NbRu$_{2}$Mn (space group Fm$\bar{3}$m, No. 225) / HSE06 hybrid DFT (remark: doubtful: the average over energy may be far from the value at the Fermi level itself, and can even change the other way) / density of states within about 0.4 eV of the Fermi energy: 0.532 states/eV per atom
Ta$_{2}$Al$_{3}$Co$_{3}$ (space group C222, No. 21) / optB86b-vdW / density of states within about 0.4 eV of the Fermi energy: 0.973 states/eV per atom / near-E$_{F}$ spin polarization: 3.08 % / maximum site-projected spin moment: 0.462 Bohr magnetons